Pt₅Sn [Cmmm]
functional: r2SCAN+SOC
DOS within ~0.2 eV of E_F: 0.729 states/eV per atom

MnHgC4N4Se4 [P1]
functional: DFT (LDA)
maximum site-projected spin moment: 4.588 μB

Hf₆MnAs₂ [P-62m]
functional: DFT-PBEsol
DOS within ~0.4 eV of E_F: 0.795 states/eV per atom
DOS spin polarization near E_F: -0.63 %
maximum site-projected spin moment: 0.846 μB

Ni₂Se₃S, neutral sulfur monovacancy in a sheet, 36-atom cell
functional: rMS-RPBEl
remark: doubtful
workfunction: 5.09 eV

La₂Ni₄P₃ [I-4m2], neutral lanthanum interstitial, 36-atom cell
functional: r2SCAN+SOC
DOS within ~0.4 eV of E_F: 0.359 states/eV per atom

La₃IrPt₂ [C2/m]
functional: DFT-r2SCAN
length of lattice vector a: 13.92 angstrom
b-axis lattice constant: 4.598 angstrom
c-axis length: 9.802 angstrom
mass density: 10.58 g/cm³
mean nearest-neighbour distance: 2.913 angstrom
conventional-cell β: 91.05 deg

Zr3SSe3Te2 [P3m1]
functional: optB88-vdW
DOS within ~0.4 eV of E_F: 0.249 states/eV per atom

RuCo2Ni3Al6 [I4mm], neutral Al vacancy (site 2 of 3), 24-atom cell
functional: DFT-PBEsol
DOS within ~0.4 eV of E_F: 0.500 states/eV per atom
net spin magnetic moment per cell: 0.000 μB
maximum site-projected spin moment: 0.000 μB